## Ga3Sc9O2 (P-3m1, #164), (10-10) facet, outermost layer ScGa, subsurface 2 Sc and, on the other side, outermost layer 2 Sc, subsurface ScGaO, 2 Sc and ScGaO
DFT-r2SCAN results
mean surface energy: 1.45 J/m²
mean tensile surface stress averaged over directions: 1.2 N/m

## GaBiCa2O6 (P21/c, #14), Ga-on-Bi antisite
r2SCAN with HSE06 band edges results
unpaired electrons (charge +2): 0.00
unpaired electrons (charge +1): 1
unpaired electrons (charge 0): 0.00
unpaired electrons (charge -2): 0.00

## Sc2AsSe (R-3m, #166)
DFT-r2SCAN results
formation energy: -1.8 eV/atom

## Co7W (P-6m2, #187), dilute-limit Fe incorporation
DFT-r2SCAN results
remark: it replaces W
heat of solution at saturation: -0.49 eV
change of volume: -1.2 Å³ per solute atom
solute moment: 2.9 μB